SevenNet-0 (machine-learned potential) predicts that Na3OI (space group Pm-3m) (+1.2% biaxial strain parallel to (001)) has a strain energy per atom of 1.221 meV/atom and an average in-plane normal stress (+ tensile, − compressive) of 0.750 GPa. PET-MAD-S 1.6 (machine-learned potential) gives ZnHfO3 (space group R3c) (applied [11-20]–[0001] shear of +1.5%) a strain energy per atom of 0.705 meV/atom and a shear stress σs of 1.266 GPa.